DFT results

We ran r2SCAN on r2SCAN+rVV10 geometries on a surface Ru atom (bonded to H and 9 Ru; level with the adsorbate-free surface's top heavy atom; one of 2 alike) beside reacted SiHMe3 (split into C3H9Si (on Ru) and H (on Ru)) on adsorbate-free Ru(0001) (coverage 0.99 per nm²) (remark: other products may be lower) and found that its Bader charge of Ru (ground state) is 0.01 e and its Bader charge of Ru (with the core hole, counting its charge) is -0.27 e.